At the GGA-PBEsol level, Ca₃PBr₃ (Pm3̄m) shows a c44 of 18.55 GPa, a Poisson's ratio (Voigt–Reuss–Hill average) of 0.235, a longitudinal acoustic velocity (polycrystalline average) of 4.733 km s⁻¹, an aggregate shear-wave velocity VS of 2.785 km s⁻¹ and a θD from the mean sound velocity of 302.9 K. At the r2SCAN meta-GGA level, YCo₂P₂ (I4/mmm) (-0.8% biaxial strain in the (100) plane) shows a volume of 13.6 Å³/atom.